Computed values

TiSi2(001) [Cmcm] on a BaZnO2(10-10) substrate; r2SCAN+rVV10 with HSE06 band edges (remark: this method failed a lab check: a barrier's change between two metals on one substrate); electron Schottky barrier 1.67 eV; hole Schottky barrier 2.31 eV
Cu(111) on a GeF2(101) substrate; r2SCAN+rVV10 with HSE06 band edges (remark: this method failed a lab check: a barrier's change between two metals on one substrate); electron Schottky barrier 2.02 eV; hole Schottky barrier 3.12 eV
Au(100) on a CdO(100) substrate; r2SCAN+rVV10 with HSE06 band edges (remark: this method failed a lab check: a barrier's change between two metals on one substrate); electron Schottky barrier -0.401 eV; hole Schottky barrier 1.28 eV
NbPd3(001) on a TiO2(112) [I41/amd] substrate; r2SCAN+rVV10 with HSE06 band edges (remark: this method failed a lab check: a barrier's change between two metals on one substrate); electron Schottky barrier 0.339 eV; hole Schottky barrier 3.25 eV
film of Rh(001) on Ca-ended CaZrO3(010); r2SCAN+rVV10 with HSE06 band edges; electron Schottky barrier 2.51 eV
film of Ni(001) on ThO2(111); r2SCAN+rVV10 with HSE06 band edges; electron Schottky barrier 2.56 eV
amorphous SiO2/4H-SiC insulator-semiconductor interface; r2SCAN with hybrid band edges (remark: a learned potential made the glass; this method failed a lab check: barrier for electrons); conduction-edge offset (insulator relative to the semiconductor) 3.17 eV [experiment: the interface of SiO2 with SiC (4H): conduction band offset = 2.7 eV (SiO2's edge is the higher)]
NiSb(10-11) on a MgO(100) substrate; r2SCAN+rVV10 with HSE06 band edges (remark: this method failed a lab check: a barrier's change between two metals on one substrate); electron Schottky barrier 3.38 eV; hole Schottky barrier 3.32 eV
Nb4O5(100) on a BeS(110) substrate; r2SCAN+rVV10 with HSE06 band edges (remark: this method failed a lab check: a barrier's change between two metals on one substrate); electron Schottky barrier 2.41 eV; hole Schottky barrier 1.67 eV
Ca(111) on a BAs(111)A substrate, coincidence cell 2; r2SCAN+rVV10 with HSE06 band edges (remark: this method failed a lab check: a barrier's change between two metals on one substrate); electron Schottky barrier 1.21 eV; hole Schottky barrier 0.544 eV
Sb(01-12)/ML PtTe2 contact; r2SCAN+rVV10 with HSE06 band edges (remark: this method failed a lab check: a barrier's change between two contacts, against spectra); electron Schottky barrier 0.544 eV; hole Schottky barrier 0.107 eV
DyH2(111) on a CaO2H2(0001) substrate; r2SCAN+rVV10 with HSE06 band edges (remark: this method failed a lab check: a barrier's change between two metals on one substrate; 4f levels left out); electron Schottky barrier 0.827 eV; hole Schottky barrier 5.32 eV
Pm-3m ScPd3(100) on Fd-3m Si(100); r2SCAN+rVV10 with HSE06 band edges (remark: this method failed a lab check: a barrier's change between two metals on one substrate); electron Schottky barrier 0.765 eV; hole Schottky barrier 0.351 eV
graphite/ML WSi2N4 contact; r2SCAN+rVV10 with HSE06 band edges (remark: this method failed a lab check: a barrier's change between two contacts, against spectra); electron Schottky barrier 1.60 eV; hole Schottky barrier 1.10 eV
film of Ir(111) on CaTiO3(100); r2SCAN+rVV10 with HSE06 band edges; electron Schottky barrier 0.567 eV
film of W(110) on CaF2(110); r2SCAN+rVV10 with HSE06 band edges; electron Schottky barrier 3.44 eV
In2AsP(110)–Ti3SiC2 interface; r2SCAN with HSE06 band edges (remark: this method failed a lab check: a barrier's change between two contacts on one III–V crystal; this method failed a lab check: a barrier's change between two nitrides or other such compounds on Si or Ge); electron Schottky barrier -0.339 eV; hole Schottky barrier 1.09 eV
amorphous La0.8P0.2O1.7 on GaN; r2SCAN with hybrid band edges (remark: a learned potential made the glass; this method failed a lab check: barrier for electrons); conduction-edge offset (insulator relative to the semiconductor) 2.30 eV
film of Ru(0001) on ZrSiO4(101); r2SCAN+rVV10 with HSE06 band edges; electron Schottky barrier 2.97 eV
P63/mcm Y5Si3(10-10) on Fm-3m SrS(100); r2SCAN+rVV10 with HSE06 band edges (remark: this method failed a lab check: a barrier's change between two metals on one substrate); electron Schottky barrier 0.821 eV; hole Schottky barrier 2.60 eV
film of W(110) on tetragonal zirconia-type ZrO2(001); r2SCAN+rVV10 with HSE06 band edges; electron Schottky barrier 1.59 eV
Fm-3m PtIn2(111) on P-6m2 GaSe(0001); r2SCAN+rVV10 with HSE06 band edges (remark: this method failed a lab check: a barrier's change between two metals on one substrate); electron Schottky barrier 0.402 eV; hole Schottky barrier 1.38 eV
monolayer PtTe2 on Hf(10-10); r2SCAN+rVV10 with HSE06 band edges (remark: the sheet didn't stay whole; this method failed a lab check: a barrier's change between two contacts, against spectra); electron Schottky barrier 1.25 eV; hole Schottky barrier -0.594 eV
monolayer Sb2Te3 on Tl(0001); r2SCAN+rVV10 with HSE06 band edges (remark: this method failed a lab check: a barrier's change between two contacts, against spectra); electron Schottky barrier -0.329 eV; hole Schottky barrier 1.06 eV